{"formula": "BaScNi2Si2", "sg": "P4mm", "xc": "r2SCAN", "elastic stiffness c33 [GPa]": 47.84, "elastic stiffness c44 [GPa]": 22.99, "Poisson's ratio (Voigt–Reuss–Hill average)": 0.253, "polycrystalline longitudinal sound velocity [km/s]": 4.226, "polycrystalline shear wave velocity [km/s]": 2.431, "ΘD (elastic) [K]": 294.3}
{"formula": "Ir4SbAs3Se4", "sg": "R3", "xc": "WC", "remark": "doubtful", "electron effective mass [m0]": 0.81}
{"formula": "V4Rh4Ga2BiSb", "sg": "I-4", "case": "on the lattice of Nb4Rh4Ga2BiSb", "xc": "LDA", "computed electronic band gap [eV]": 0.16}
{"formula": "potassium cerium iron oxide (KCe2FeO6)", "sg": "R-3", "xc": "r2SCAN", "bulk modulus B0 [GPa]": 68}
{"formula": "Heusler AlPd2Hf", "sg": "Fm-3m", "xc": "PBEsol", "cell volume per atom [A^3/atom]": 16.0}
{"formula": "ordered In0.25Ga0.75As0.5Sb0.5", "sg": "Amm2", "xc": "PET-OMAD-S (machine-learned potential)", "ΘD (elastic) [K]": 252.4}
{"formula": "quaternary Heusler SnNiCoMn", "xc": "LDA", "near-Fermi-level density of states (DOS, window half-width ≈ 0.2 eV) [states/eV per atom]": 0.938, "mean Fermi speed [10⁵ m/s]": 3.071, "spin polarization near the Fermi level [%]": -43.02, "maximum local spin moment [μ_B]": 3.295}
{"formula": "ordered Mg0.2Zn0.8Se", "sg": "I-4m2", "case": "biaxial ε∥ = -4.5%, (001) plane", "xc": "PBEsol", "min. optical phonon freq. at Γ (imag. as negative) [cm⁻¹]": 40.70, "ε∞ (isotropic average)": 6.845, "long-wavelength index of refraction (isotropic average)": 2.616, "birefringence Δn (ne − no)": 0.031}
{"formula": "GaHgSTe", "sg": "P-3m1", "xc": "LDA", "near-Fermi-level density of states (DOS, window half-width ≈ 0.2 eV) [states/eV per atom]": 0.218}
{"formula": "Au3Na2KSbP", "sg": "R3m", "case": "biaxial ε∥ = +0.8%, (0001) plane", "xc": "r2SCAN", "energy relative to the unstrained structure [meV/atom]": 0.502, "average in-plane normal stress (+ tensile, − compressive) [GPa]": 0.394}
{"formula": "ordered GaSn0.5Si0.5Se", "sg": "R3m", "xc": "r²SCAN+rVV10", "Voigt–Reuss–Hill shear modulus [GPa]": 21.24, "VRH-averaged elastic modulus E [GPa]": 53.30, "elastic stiffness c11 [GPa]": 96.06, "elastic stiffness c12 [GPa]": 30.50, "elastic stiffness c13 [GPa]": 14.96, "elastic stiffness c33 [GPa]": 43.53}
{"formula": "SnHf2Se4Te2", "sg": "P3m1", "xc": "HSE06+D3(BJ)", "computed electronic band gap [eV]": 0.00}
{"formula": "LuInS2", "sg": "P63/mmc", "xc": "MACE-MPA-0 (machine-learned potential)", "remark": "without LO-TO splitting", "highest Γ-point phonon frequency [cm⁻¹]": 286}
{"formula": "Pt6SnPb5 intermetallic", "sg": "R32", "xc": "r²SCAN+SOC", "cell volume per atom [A^3/atom]": 21.8}
{"formula": "ordered Hg0.25Zn0.75Te", "sg": "Cm", "xc": "r²SCAN+D3(BJ)", "ΔEf [eV atom⁻¹]": -0.42}
{"formula": "CsRbMg2Sb2", "sg": "P4mm", "xc": "r2SCAN", "min. optical phonon freq. at Γ (imag. as negative) [cm⁻¹]": 56.46, "mean phonon thermal conductivity κph at a temperature of 300 K [W m⁻¹ K⁻¹]": 2.100, "phonon thermal conductivity perpendicular to the c-axis at room temperature [W m⁻¹ K⁻¹]": 2.809, "c-axis phonon thermal conductivity κph at room temperature [W m⁻¹ K⁻¹]": 0.682, "orientation-averaged phonon thermal conductivity at room temperature for isotopically pure material [W m⁻¹ K⁻¹]": 2.127}